[transition-state theory on HSE06-D3(BJ)//r2SCAN+rVV10] amorphous Si2N2O with 1.7 NH2, 3.4 OH and 3.4 NH per nm², etch step (*N)(*O)2Si(NH2) + HCl(g) → (*O)2SiCl(NH2) + *NH (HCl breaking the Si-N back bond), at the Si that starts bonded to O at 1.63, O at 1.64, N at 1.71 and N at 1.72 Å, whose 1.72 Å bond breaks, 1.18 nm² cell (remark: r2SCAN+rVV10 missed its lab check on barriers; its edge-sharing tetrahedra may be unusually reactive; one patch of a glass that a learned potential made; one site of one small amorphous model; the surface is metastable, as it has a lower form): common logarithm of the rate in s⁻¹ per empty site for crossing the barrier from the gas at 1 Torr and 250 °C = -3.8, common logarithm of the rate in s⁻¹ per empty site for crossing the barrier from the gas at 1 Torr and 600 °C = -1.3
[transition-state theory on HSE06-D3(BJ)//r2SCAN+rVV10 with a ωB97M-V cluster correction] a-SiO2 with a surface fluorine concentration of 4.1 at./nm², etch step (*O)SiF3 + COF2(g) → *OCOF + SiF4(g) (COF2 breaking the last Si-O back bond; once the site has reacted with 2 HF), scission of the 1.60 Å bond at the Si with starting bonds Si-F 1.56, 1.57, 1.57 Å and Si-O 1.60 Å, in-plane cell area 1.45 nm² (remark: r2SCAN+rVV10 missed its lab check on barriers; one patch of a glass that a learned potential made; one site of one small amorphous model; the surface is metastable, as it has a lower form): common logarithm of the rate in s⁻¹ per empty site for crossing the barrier from the gas at 1 Torr and 25 °C = -38.8, common logarithm of the rate in s⁻¹ per empty site for crossing the barrier from the gas at 1 Torr and 250 °C = -22.4, common logarithm of the rate in s⁻¹ per empty site for crossing the barrier from the gas at 1 Torr and 600 °C = -13.5, log10 k (k in s⁻¹, reaction from the adsorbed state, 25 °C) = -32.4, log10 k (k in s⁻¹, reaction from the adsorbed state, 250 °C) = -14.2, log10 k (k in s⁻¹, reaction from the adsorbed state, 600 °C) = -4.5
[transition-state theory on r2SCAN+rVV10] adsorbate-free RuAl(110), etch step CF4(g) → CF3 (on 2 Ru) + F (on 1 Al and 1 Ru) (CF4 breaking its C-F bond), periodic surface cell, 1.00 nm² in area (remark: not checked against measurements; r2SCAN+rVV10's magnetism here may be an artefact): log10 of the pseudo-first-order rate constant in s⁻¹ per free site, from the gas at 1 Torr and 25 °C = -18.7, log10 of the pseudo-first-order rate constant in s⁻¹ per free site, from the gas at 1 Torr and 250 °C = -9.0, log10 of the pseudo-first-order rate constant in s⁻¹ per free site, from the gas at 1 Torr and 600 °C = -3.5, log10 of the surface reaction rate constant in s⁻¹ at 25 °C, from the adsorbed state = -12.2, log10 of the surface reaction rate constant in s⁻¹ at 250 °C, from the adsorbed state = -1.2
[transition-state theory on RPBE//r2SCAN+rVV10] clean (010)-oriented β-Ga2O3 surface, etch step CH2F2(g) → CH2F (on 1 O) + F (on 2 Ga), with the surface's O-Ga formed (CH2F2 breaking its C-F bond), simulation box with 1.37 nm² in-plane area (remark: not checked against measurements; the surface is metastable, as it has a lower form): common logarithm of the rate in s⁻¹ per empty site for crossing the barrier from the gas at 1 Torr and 25 °C = -19.9, common logarithm of the rate in s⁻¹ per empty site for crossing the barrier from the gas at 1 Torr and 250 °C = -10.9, common logarithm of the rate in s⁻¹ per empty site for crossing the barrier from the gas at 1 Torr and 600 °C = -5.9
[transition-state theory on rev-vdW-DF2//r2SCAN+rVV10] (110)-oriented silicon in which every top surface atom carries one F atom, etch step (*Si)(*SiF)2SiF + F2(g) → (*Si)(*SiF)SiF2 + *SiF2 (F2 breaking the Si-Si chain bond), simulation box with 1.25 nm² in-plane area (remark: r2SCAN+rVV10 missed its lab check on barriers; a lower path may exist; for an etchant aimed at that atom, though a free one may go elsewhere): common logarithm of the rate in s⁻¹ per empty site for crossing the barrier from the gas at 1 Torr and 25 °C = 3.5, common logarithm of the rate in s⁻¹ per empty site for crossing the barrier from the gas at 1 Torr and 250 °C = 3.5, common logarithm of the rate in s⁻¹ per empty site for crossing the barrier from the gas at 1 Torr and 600 °C = 3.6, log10 k (k in s⁻¹, reaction from the adsorbed state, 25 °C) = 11.3
[transition-state theory on ωB97M-V//r2SCAN+rVV10] Ge(001)-2x1:H, reaction GeH3SiH3(g) + H* → SiH3* + GeH4(g) (exchange with a surface group; the molecule's Si atom gives one of its own H atoms to the leaving group, and takes the surface's) at a surface Ge atom, slab model with a 2.56 nm² lateral cell (remark: not checked against measurements; a higher saddle may lie on the way; a lower path may exist): lg(r/s⁻¹) per free surface site, gas → TS, 1 Torr, 300 °C = -13.2, lg(r/s⁻¹) per free surface site, gas → TS, 1 Torr, 400 °C = -10.8, lg(r/s⁻¹) per free surface site, gas → TS, 1 Torr, 500 °C = -9.0, log10 of the surface reaction rate constant in s⁻¹, starting from the adsorbed state, at 300 °C = -6.1, log10 of the surface reaction rate constant in s⁻¹, starting from the adsorbed state, at 400 °C = -3.1, log10 of the surface reaction rate constant in s⁻¹, starting from the adsorbed state, at 500 °C = -1.0
[transition-state theory on r2SCAN+rVV10] adsorbate-free NiO(100), ligand transfer O* + CCl4 → O-CCl3* + Cl*, which hands Cl to a top Ni atom (originally bonded to 5 O), periodic surface cell, 1.38 nm² in area (remark: not checked against measurements; a spin crossing wasn't calculated; its electronic state is in doubt; other bonds change too): log10 of the pseudo-first-order rate constant in s⁻¹ per free site, from the gas at 1 Torr and 150 °C = -1.7, log10 of the pseudo-first-order rate constant in s⁻¹ per free site, from the gas at 1 Torr and 250 °C = -0.9, log10 of the pseudo-first-order rate constant in s⁻¹ per free site, from the gas at 1 Torr and 350 °C = -0.3, log10 k (k in s⁻¹) at 150 °C, starting from an intermediate = -2.0, log10 k (k in s⁻¹) at 250 °C, starting from an intermediate = 1.0, log10 k (k in s⁻¹) at 350 °C, starting from an intermediate = 3.0
[transition-state theory on RPBE//r2SCAN+rVV10] adsorbate-free GaAs(110), reaction As(CH3)3(g) → As(CH3)2* + CH3* (dissociative adsorption; As(CH3)2 goes to the As atom and CH3 to the Ga atom) at two bonded surface atoms (bare Ga and bare As), slab model with a 1.35 nm² lateral cell (remark: r2SCAN+rVV10 missed its lab check on barriers; a higher saddle may lie on the way; a lower path may exist): lg(r/s⁻¹) per free surface site, gas → TS, 1 Torr, 400 °C = -15.5, lg(r/s⁻¹) per free surface site, gas → TS, 1 Torr, 550 °C = -12.4, lg(r/s⁻¹) per free surface site, gas → TS, 1 Torr, 700 °C = -10.2
[transition-state theory on ωB97M-V//r2SCAN+rVV10] clean InN(11-20), reaction NH3(g) → NH2* + H* (dissociative adsorption; NH2 goes to the In atom and H to the N atom) at two bonded surface atoms (bare In and bare N), 1.40 nm² cell (remark: r2SCAN+rVV10 missed its lab check on barriers): lg(r/s⁻¹) per free surface site, gas → TS, 1 Torr, 550 °C = 4.3, lg(r/s⁻¹) per free surface site, gas → TS, 1 Torr, 700 °C = 4.1, log10 of the surface reaction rate constant in s⁻¹, starting from the adsorbed state, at 400 °C = 4.6, log10 of the surface reaction rate constant in s⁻¹, starting from the adsorbed state, at 550 °C = 6.2, log10 of the surface reaction rate constant in s⁻¹, starting from the adsorbed state, at 700 °C = 7.3
[transition-state theory on RPBE//r2SCAN+rVV10] β-Si3N4(0001) with 6.0 NH and 6.0 Si-H per nm², etch step (*N)2(*NH)SiH + H2O(g) → (*N)2SiH(OH)···*NH2 (H2O adding across the Si-N back bond (to *NH)), simulation box with 1.50 nm² in-plane area (remark: r2SCAN+rVV10 missed its lab check on barriers): common logarithm of the rate in s⁻¹ per empty site for crossing the barrier from the gas at 1 Torr and 25 °C = -26.5, common logarithm of the rate in s⁻¹ per empty site for crossing the barrier from the gas at 1 Torr and 250 °C = -14.4, common logarithm of the rate in s⁻¹ per empty site for crossing the barrier from the gas at 1 Torr and 600 °C = -7.9
[transition-state theory on rev-vdW-DF2//r2SCAN+rVV10] hydroxylated α-Al2O3(0001), with 15.3 bridging OH per nm², reaction O-H* + SbCl3 → O-SbCl2* + HCl (first ligand exchange), 1.37 nm² cell (remark: r2SCAN+rVV10 missed its lab check on barriers; a higher saddle may lie on the way): lg(r/s⁻¹) per free surface site, gas → TS, 1 Torr, 100 °C = 2.8, lg(r/s⁻¹) per free surface site, gas → TS, 1 Torr, 200 °C = 2.4, lg(r/s⁻¹) per free surface site, gas → TS, 1 Torr, 300 °C = 2.2, lg(r/s⁻¹) per free surface site, gas → TS, 1 Torr, 400 °C = 2.1, log10 of the surface reaction rate constant in s⁻¹, starting from the adsorbed state, at 100 °C = 3.2, log10 of the surface reaction rate constant in s⁻¹, starting from the adsorbed state, at 200 °C = 5.2
[transition-state theory on ωB97M-V//r2SCAN+rVV10] hydroxylated Y2O3 (bixbyite) (111), 3.1 bridging OH/nm^2, reaction O-Y(MeCp)2* + H2O → O-Y(MeCp)(OH)* + MeCpH (co-reactant's ligand exchange; following O-H* + Y(MeCp)3 → O-Y(MeCp)2* + MeCpH; the grafted Y is bonded to one O and one OH of the surface), slab model with a 1.94 nm² lateral cell (remark: r2SCAN+rVV10 missed its lab check on barriers; the barrier may be largely the molecule's release from another site; the products lie above the transition state): lg(r/s⁻¹) per free surface site, gas → TS, 1 Torr, 200 °C = 0.7, lg(r/s⁻¹) per free surface site, gas → TS, 1 Torr, 300 °C = 1.0, lg(r/s⁻¹) per free surface site, gas → TS, 1 Torr, 400 °C = 1.2, log10 of the surface reaction rate constant in s⁻¹, starting from the adsorbed state, at 100 °C = -1.7, log10 of the surface reaction rate constant in s⁻¹, starting from the adsorbed state, at 200 °C = 1.4, log10 of the surface reaction rate constant in s⁻¹, starting from the adsorbed state, at 300 °C = 3.4